Simulation summary

ωB97M-V/C-PCM//B3LYP-D4 gives the SiON wet-etch step in which H3PO4 cleaves the Si-O bond of the model cluster Si(NH2)3-OSiH3 in water (microsolvated by 3 extra waters, 1 mol/L etchant, associative route) (remark: this method missed its lab check; the change with temperature is unreliable; probably overstates the barrier, as another protonated group would leave first) a log10 of the Eyring rate constant per bond (s⁻¹) at 80 °C and 1 M etchant of -3.4 and a log10 of the Eyring rate constant per bond (s⁻¹) at 160 °C and 1 M etchant of -0.4.
ωB97M-V/C-PCM//B3LYP-D4 predicts that HCl-induced splitting of In(OH)2(H2O)-NHIn(OH)2(H2O) (InN model cluster) at its In–N bond under aqueous conditions (route starting with metal binding of the new group, in 1 M pre-associated etchant with 3 extra explicit solvent waters) (remark: this method missed its lab check; the change with temperature is unreliable; the metal has fewer neighbors than in many solids, so may react far more easily than its film; the metal may hold too few waters; ωB97M-V's barriers on metals are below measured ones; forms with a further bridge, which can be much lower, were left out) has a log10 of the pseudo-first-order Eyring rate constant per bond in s⁻¹ at 80 °C and 1 mol/L preassociated etchant of 3.7.
r²SCAN-D4/SMD//B3LYP-D4 gives the aqueous cleavage of the Ge-N bond of Ge(OH)3-NHGeH3 (a cluster model of germanium oxynitride) by HF with H3O⁺ (3 further explicit waters, etchant at 1 mol/L, its parts already together, associative path) (remark: this method missed its lab check; the change with temperature is unreliable) a log10 of the pseudo-first-order Eyring rate constant per bond in s⁻¹ at 80 °C and 1 mol/L preassociated etchant of 4.4.
PBE0-D3(BJ)/SMD//B3LYP-D4 gives the aqueous oxidation of the Si-Si bond of SiH2(SiH3)-SiH3 (a cluster model of silicon) by H2O2 with F⁻ (3 additional explicit water molecules, 1 M preassociated etchant, stepwise oxidation) (remark: this method missed its lab check; the change with temperature is unreliable) a log10 of the pseudo-first-order Eyring rate constant per bond in s⁻¹ at 80 °C and 1 mol/L preassociated etchant of -2.1.
PBE0-D3(BJ)/SMD//B3LYP-D4 gives the reaction in water in which H2O2, acting with the H3O⁺ cation, oxidizes the Si–Ge bond of SiH2(GeH3)-GeH3 (a molecular model of SiGe) (3 extra explicit H2O, preassociated etchant at 1 mol/L, concerted oxidation) (remark: this method missed its lab check; the change with temperature is unreliable; ωB97M-V's barriers for Ge and SiGe are far above those from measured etch rates) a log10 of the pseudo-first-order Eyring rate constant per bond in s⁻¹ at 80 °C and 1 mol/L preassociated etchant of -6.5.
r²SCAN-D4/SMD//B3LYP-D4 gives OH⁻-induced splitting of SiF3-OSiH3 (SiO2 model cluster) at its Si–O bond under aqueous conditions (microsolvated by 3 extra waters, 1 mol/L etchant, associative route) (remark: this method missed its lab check; the change with temperature is unreliable) a log10 of the Eyring rate constant per bond (s⁻¹) at 80 °C and 1 M etchant of 4.3.
ωB97M-V/C-PCM//B3LYP-D4 gives the aqueous oxidation of the Si-Si bond of SiH(SiH3)2-SiH3 (a cluster model of silicon) by peracetic acid with HF (3 extra explicit H2O, preassociated etchant at 1 mol/L, concerted oxidation) (remark: this method missed its lab check; the change with temperature is unreliable) a log10 of the pseudo-first-order Eyring rate constant per bond in s⁻¹ at 80 °C and 1 mol/L preassociated etchant of -6.8.
r²SCAN-D4/SMD//B3LYP-D4 gives Ge–O bond cleavage in GeCl2(OH)-OGeH3 (a cluster model of GeO2) by F⁻ in aqueous solution (microsolvated by 3 extra waters, 1 mol/L etchant, associative route) (remark: this method missed its lab check; the change with temperature is unreliable) a log10 of the Eyring rate constant per bond (s⁻¹) at 80 °C and 1 M etchant of 7.7.